Compound  System  Method  Remark  0 K thermochemical threshold energy [eV]
gas-phase dissociative ionization e⁻ + Cu(nacnac)(PF3) → Cu(PF3) + nacnac⁺ (rearranged) + 2 e⁻  nacnac: N,N'-dimethyl-2,4-pentanediiminato  PBE0-D3(BJ)//ωB97X-D3(BJ)  not checked against measurements  8.72
dissociative ionization of gaseous Cr(C2H4)(CO)5 to Cr(C2H4)(CO)4⁺ + CO + 2e⁻ by electron impact  -  PBE0-D3(BJ)//ωB97X-D3(BJ)  not checked against measurements; the double hybrid and the other functionals disagree; a ground state's spin is unsure  8.94